Compound  Space group  System  Theory  Remark  Result
4H-SiC (P63mc) with Bi on 1.56% of the C sites (7.6×10²⁰ cm⁻³)  -  periodic array of neutral dopants, site beside 4 Si (hexagonal), at the undoped r2SCAN lattice, site symmetry 3m, no spin-orbit coupling  r2SCAN  not checked against measurements; another form is close in energy, and other methods may prefer it  carrier group velocity at the Fermi surface divided by that of the pristine host band, corrected for the array's zone folding 0.95; spectral weight of the unfolded band at the Fermi surface 92 %; Bi-projected weight of the band at E$_F$ 2.8 %; projection of the pristine host band onto the atom the dopant replaces, at the Fermi surface 0.3 %
4H-silicon carbide  -  gold atom occupying a silicon lattice site, 4H polytype, charge +1, spin 1, on the hexagonal site of Si, about Cs symmetry, nucleus: C with 3 Si at 1.86 Å and 1 Au at 2.14 Å, with the most spin  r2SCAN on HSE06 geometries  the ground state is unsure; in a test radical the isotropic part was over 25% off the all-electron value  carbon-13 contact hyperfine coupling 33.9 MHz; b(¹³C) (where A∥ = a + 2b) 17.0 MHz
self-trapped holes (a peroxide at charge +2) in amorphous Ga-Zn oxide (Ga:Zn = 2:1)  -  -  HSE06 (relaxed in HSE06)  a learned potential made the glass; not checked against measurements, and a related check on crystals missed  (+2/0) transition level standard deviation over sites at the upper edge of the valence band 0.16 eV; (+2/+1) transition level standard deviation over sites at the upper edge of the valence band 0.28 eV; (+1/0) transition level standard deviation over sites at the upper edge of the valence band 0.20 eV; site-to-site spread (1σ) in the +2/0 transition level above E$_v$ for sites at the top of the valence band 0.22 eV; site-to-site spread (1σ) in the +2/+1 transition level above E$_v$ for sites at the top of the valence band 0.40 eV; site-to-site spread (1σ) in the +1/0 transition level above E$_v$ for sites at the top of the valence band 0.07 eV
GaN (gallium nitride)  -  rhodium at an interstitial site, charge +2, spin 1/2, about Cs symmetry, nucleus: Ga with 4 N at 1.92 to 1.96 Å, 3.88 Å from the atom with the most spin  HSE06  the isotropic part lacks core polarization  ⁶⁹Ga principal hyperfine coupling constant (smallest in magnitude) 24.9 MHz; gallium-69 hyperfine parameter along the principal axis of second-strongest coupling 25.4 MHz; largest-magnitude principal value of the ⁶⁹Ga hyperfine tensor 37.3 MHz
bare (0001) surface of hexagonal La$_2$O$_3$  -  band of the La-O stretch of O bonded to La and Mo (mixed with the Mo-O stretch of O bonded to three La and Mo; the higher in wavenumber of 2 such; one mode per cell) at the reacting site after the step MoO2Cl2 → MoO2Cl* + Cl*, simulation cell of 1.2 nm²  PBEsol  the product may have lower forms  avg. bond length (stretching bonds) 2.393 Å
α-cristobalite SiO$_2$(101) surface with 4.9 single silanol groups per nm²  -  band of the rock of CH3 bonded to N (mixed with the bend of NH bonded to C and Hf; the lower in wavenumber of 2 such; one mode per cell) at the reacting site after the step O-HfCl3* + MeNH2 → O-HfCl2(NHMe)* + HCl (earlier: HfCl4 binds at O-H and loses Cl as HCl), simulation cell of 1.6 nm²  r2SCAN+rVV10  the product may have lower forms  relative weight of the specified vibration in the band 59 %
reaction Mo((CH3)3CNH2)((CH3)3CN)(NH)* → Mo((CH3)3CN)(NH)* + (CH3)3CNH2* on Mo/N-terminated β-Mo2N(001)  -  -  rev-vdW-DF2  this method missed its lab check  transition-state energy relative to the adsorbed reactant 0.58 eV
amorphous InGaZnO4 of low density (5.53 g/cm³)  -  In atom (with a share of the trapped electrons; neighbours O at 2.17, 2.22 and 2.22 Å; nearest metal Zn at 3.07 Å; 1.48 Å from the defect) at an O vacancy with one H 2.6 Å away (charge -1; as H on metal; the missing O was bonded to 2 In and 1 Zn; the metals nearest to the vacant site are In at 1.5 Å, In at 1.9 Å, Zn at 3.3 Å, Zn at 3.4 Å and Zn at 3.5 Å)  HSE06 on r2SCAN geometries  such values missed their lab check, which had only other elements; a learned potential made the glass; the structure isn't a minimum in HSE06; metals trap two of the electrons, and in HSE06 such forms are almost never as stable as charge +1  ¹¹⁵In quadrupole coupling C_Q (eQV_zz/h) -348 MHz; quadrupolar asymmetry parameter η$_Q$ 0.21
the aqueous cleavage of the Si-N bond of Si(SiH3)2(NH2)-NHSiH3 (a cluster model of silicon-rich nitride) by water (helped by H3PO4)  -  3 further explicit waters, etchant at 1 mol/L, associative path  PBE0-D3(BJ)/SMD//B3LYP-D4  this method missed its lab check  G(reactant complex) − G(separated reactants) at 25 °C -6.7 kJ/mol; ΔG(INT1, adduct) at 25 °C relative to separated reactants -11.4 kJ/mol; Gibbs free energy of the second transition state (H transfer) relative to the separated reactants at 25 °C -2.9 kJ/mol; ΔG of the second intermediate vs. separated reactants (adduct, 25 °C) -27.0 kJ/mol; ΔG(TS3, Si–O formation) vs. separated reactants at 25 °C 11.7 kJ/mol; relative Gibbs energy of intermediate 3 (adduct, 25 °C, separated reactants = 0) 3.1 kJ/mol
a-InGaO (In:Ga = 1:2)  -  O atom (bonded to 2 In and 2 Ga at 1.83 to 2.62 Å), quenched, defect-free, sample ID 7  r2SCAN with semicore states  such values missed their lab check; a learned potential made the glass  C_Q(¹⁷O) -3.38 MHz
Si–N bond cleavage by HF$_2$⁻ at SiF$_2$-NH in the SiF$_2$NH(SiH$_2$NH)$_3$ ring (silicon nitride cluster model) in aqueous solution  -  associative attack at 1 molar etchant, with 3 more water molecules included explicitly  LC-ωPBE-D3(BJ)/SMD//B3LYP-D4  this method missed its lab check; ωB97M-V's Si-N barriers are far below those from measured etch rates  activation free energy at 25 °C (largest rise from the reactants or any earlier minimum) 37.2 kJ/mol; log10 of the Eyring rate constant per bond (s⁻¹) at 25 °C and 1 M etchant 6.3
Al$_3$Sc (scandium trialuminide)  Pm$\bar{3}$m, no. 221  unsupported (110) film with a thickness of 1.3 nm, made, 9 atomic layers thick, Al-terminated top and bottom, top side covered with 4.2 ordered Cl adatoms per nm², current in the [1$\bar{1}$0] direction at 300 K  PBEsol on rescaled r2SCAN geometries  not checked against measurements  width-normalised ballistic conductance for a chemical potential shift of -0.2 eV 8.00 G₀/nm; width-normalised ballistic conductance for a chemical potential shift of -0.1 eV 8.07 G₀/nm; width-normalised ballistic conductance for a chemical potential shift of +0.1 eV 7.61 G₀/nm; width-normalised ballistic conductance for a chemical potential shift of +0.2 eV 7.16 G₀/nm
bare (0001) β-Si$_3$N$_4$  -  C atom (bonded to 2 O, and to N of the surface) of intact adsorbed CO2, θ = 0.67 nm⁻²  HSE06 ΔSCF on r2SCAN+rVV10 geometries  its lab check passed, but had no case like this; the surface is metastable, as it has a lower form; less sure, as electrons probably drifted into a level that the hole pulls down  E$_B$(C 1s) (adsorbate-free surface E$_{vac}$ = 0, calibrated to one experimental line) 295.96 eV
(100) face of TiN with no adsorbed species  -  one impact of a neutral 50 eV Ar atom, incident at 75° from the normal, on a line that passes 1.24 Å from N at the top and 1.97 Å from Ti 0.2 Å below the top, slab at 0 K, depths below the host's highest atom, negative above it  r2SCAN molecular dynamics  one trajectory, not a mean  rise in potential energy 153.2 fs into the simulation 2.56 eV; rise in potential energy 194.8 fs into the simulation 2.67 eV
Ge (germanium)  -  chromium at a substitutional site, at the measured lattice, charge -1, spin 3/2, about C3v symmetry, nucleus: Ge with 4 Ge at 2.45 to 2.46 Å, 6.17 Å from the atom with the most spin, mean of 6 alike  DD-PBE0 on HSE06 geometries  may be spin-contaminated; sensitive to the k-mesh  atomic spin population (Voronoi partitioning) -0.013 electrons
BN  F-43m  Co on B's site, charge -1, spin 3/2, about Td symmetry  DD-PBE0 on HSE06 geometries  -  combined contribution of all boron atoms to the net spin magnetisation 0.11 electrons; combined contribution of all cobalt atoms to the net spin magnetisation 2.39 electrons; combined contribution of all nitrogen atoms to the net spin magnetisation 0.50 electrons
GaAlAs2 (P-4m2) with C on 6.25% of the Al sites (6.8×10²⁰ cm⁻³)  -  ordered alloy, periodic array of neutral dopants, at the undoped r2SCAN lattice, no spin-orbit coupling  LAK on r2SCAN geometries  not checked against measurements  C-projected weight of the conduction-band edge 1.9 %; difference in conduction band edge energy between spin channels (minority minus majority) 0.026 eV
MoN  Pnma  added Na atom, having taken the site of one Mo, which it pushed off  r2SCAN  -  Bader charge on Na 0.80 e; atomic magnetic moment of sodium 0 μ_B; Ω$_{rel}$ 21.6 Å^3; minimum Na-N distance 2.10 Å; minimum Na-Mo distance 2.32 Å
the second intermediate in the aqueous cleavage of the Si-N bond of SiH(OH)2-NHSiH3 (a cluster model of silicon nitride) by HO2⁻ (keeping its O-O bond)  -  3 further explicit waters, etchant at 1 mol/L, associative path; at this point: adduct  B3LYP-D4/C-PCM  -  length of the Si–N bond to the leaving group 2.147 Å
an O vacancy near the interface of amorphous La2O3 on amorphous SiO2  -  4.9 Å into the amorphous La2O3 from interface 1, at a site bonded to 4 La  TASK  one site in one model; includes a wider rearrangement of the stack; not converged with the cell's size; a lower structure may be missing; the same calculation in HSE06 missed its lab check  effective electron correlation energy, U_eff, of the defect in charge state +1 0.12 eV
amorphous In-Ga-Zn oxide (In:Ga:Zn = 3:1:1)  -  O atom (bonded to 4 In; 2.36 Å from the defect) at an O vacancy with one H 2.9 Å away (charge -1; as H on metal; the missing O was bonded to 2 In, 1 Ga and 1 Zn; the metals nearest to the vacant site are In at 1.4 Å, Ga at 1.7 Å, In at 2.5 Å, Zn at 2.5 Å and In at 3.6 Å)  r2SCAN  not checked against measurements; a learned potential made the glass; metals trap two of the electrons, and in HSE06 such forms are almost never as stable as charge +1; without the cell's charged background, about 0.2 eV higher per unit of positive charge; with the core hole its sign may differ  O 1s binding energy shift without final-state effects, relative to the O average in the defect-free film -0.11 eV; initial-state O 1s core-level binding energy shift relative to the same atom in the defect-free structure -0.19 eV
GaP(110), otherwise clean  -  reaction H2(g) + Cl* → H* + HCl(g) (exchange with a surface group; the molecule's H atom bonds to the surface group's Cl atom, and the rest of the molecule stays on the surface) at a surface Ga atom, an adjacent P capped with H, A$_{cell}$ = 1.25 nm²  r2SCAN+rVV10  not checked against measurements; the saddle covers only part of the step  E$_{act}$, referenced to the start of the path 0.89 eV; saddle-point energy relative to the reactant asymptote 0.76 eV; reverse barrier (from the adsorbed state) 0.90 eV; overall energy barrier including desorption (largest rise from any state to a subsequent one) 1.24 eV
InAlP$_2$ (P-4m2) at a substitutional Zn doping level of 1.4×10²¹/cm³ (12.5% of In positions)  -  ordered alloy, neutral dopants in a periodic supercell, undoped r2SCAN lattice parameters, without SOC  HSE06 on r2SCAN geometries  this method missed its lab check  theoretical band gap change of the undoped host at the same hole concentration in a jellium background 0.011 eV; hole optical effective mass (undoped host, same hole concentration, jellium background) 0.664 m_0; unscreened plasma energy of the undoped host at the same hole concentration with a jellium background 1.68 eV
fluorinated (0001)-oriented alpha-phase Al$_2$O$_3$, fluorine areal density 10.2×10¹⁴ cm⁻²  -  ligand transfer F* + AlCl(CH3)2 → CH3* + AlFCl(CH3), which hands CH3 to a top Al atom (originally bonded to 2 O and 2 F; already with 2 CH3 in place of as many F), cell area 1.37 nm²  rev-vdW-DF2//r2SCAN+rVV10  not checked against measurements; the starting surface has a lower form  ΔE$_{ads}$ before reaction (negative if bound) -1.37 eV; reaction energy before product desorption, relative to the separated reactants 1.03 eV
OH-terminated m-ZrO$_2$($\bar{1}$11) (4.5 bridging OH nm⁻²)  -  Cl atom (bonded to Si; one of 3 alike) of intact adsorbed Si2Cl6, θ = 0.75 nm⁻²  r2SCAN ΔSCF on r2SCAN+rVV10 geometries  not checked against measurements; partly dissociated, with a bond stretched by over 18%; a bond of the surface opens  Cl 2p3/2 core-level shift (CLS) from the line of Cl bound to Si in gas-phase Si$_2$Cl$_6$ -2.37 eV; Cl 2p3/2 CLS in the initial-state approximation, relative to Cl bonded to Si in isolated Si$_2$Cl$_6$ molecules -1.47 eV; Cl 2p3/2 BE shift due to final-state effects, referenced to Cl bound to Si in Si$_2$Cl$_6$ vapor -0.90 eV
gas-phase proton-transfer reaction NbH$_2$Cl$_3$ + H$_2$ → NbH$_3$Cl$_2$ + HCl  -  -  ωB97M-V//ωB97X-D3(BJ)  -  Eckart κ(T) for the highest transition state at T = 100 °C 1; Eckart κ(T) for the highest transition state at T = 200 °C 1; Eckart κ(T) for the highest transition state at T = 300 °C 1; Eckart κ(T) for the highest transition state at T = 400 °C 1
Al(C$_2$H$_5$)(CH$_3$) on the Al-terminated (110) surface of D0₂₃ ZrAl$_3$  -  -  optB88-vdW//rev-vdW-DF2  the same calculation in rev-vdW-DF2 missed its lab check; some starts fell apart, so it may be short-lived  formation energy referenced to solid Al and gas-phase CH$_4$ and H$_2$ 1.16 eV
gaseous W(CO)4  -  name: tetracarbonyltungsten  CCSD(T)//ωB97X-D3(BJ)  -  adiabatic electron affinity E$_{ea}$ 1.97 eV
Ir (iridium)  Fm$\bar{3}$m, no. 225  (111) cleavage through a layer of substitutional Si on Ir sites, 3.91 Si atoms/nm² (1 per 4 primitive surface cells), charge-neutral supercell, cleaved between atomic layers 2.22 Å apart  r2SCAN  not checked against measurements  change in rigid work of separation per Si atom relative to the pure crystal -0.51 eV; peak tensile stress in unrelaxed cleavage 39.3 GPa; relative shift of the maximum traction from the pure-crystal value -7.4 %
model 3 of the SiO$_2$/Si(001) interface  -  regular Si-Si bond with added NH (charge 0; 1.2 Å into the Si from the interface; nearest its centre are N at 0.2 Å, H at 1.1 Å and Si at 1.6 Å) in a stack  PBEsol on HSE06 geometries  atoms' shifts narrowly missed their lab check; one small model of the interface  defect-induced initial-state Si 2p CLS of a single atom at 3.1 Å from the centre of the defect 0.11 eV; defect-induced Si 2p XPS binding energy shift in the initial-state approximation for the one atom of the lower-valued of 2 types located 3.2 Å from the center of the defect -0.23 eV; initial-state Si 2p core-level shift (CLS) in binding energy due to the defect for a single atom at 3.2 Å from its centre (higher in value of 2 inequivalent sites there) -0.02 eV; defect-induced initial-state O 1s CLS of a single atom at 3.4 Å from the centre of the defect 0.15 eV; defect-induced initial-state Si 2p CLS of a single atom at 3.4 Å from the centre of the defect 0.03 eV; defect-induced initial-state Si 2p CLS of a single atom at 3.6 Å from the centre of the defect 0.01 eV
monoclinic HfO2  P21/c  Lu on Hf's site next to interstitial Cu, charge +1, spin 1/2, about C1 symmetry, nucleus: O with 1 Cu at 1.91 Å, 2 Hf at 2.11 to 2.18 Å and 1 Lu at 2.25 Å, 1.91 Å from the atom with the most spin  HSE06  -  net p-electron spin within the atom's projector augmented-wave sphere 0.077 electrons
cathodic half-reaction [TeO$_2$F(OH)$_3$]²⁻ + 2 H⁺ + 2 e⁻ → [TeO$_2$F(OH)]²⁻ + 2 H$_2$O in aqueous medium  -  -  ωB97M-V/C-PCM//B3LYP-D4 with no outer waters  the same calculation in ωB97M-V/SMD missed its lab check  standard reduction potential vs. SHE 0.93 V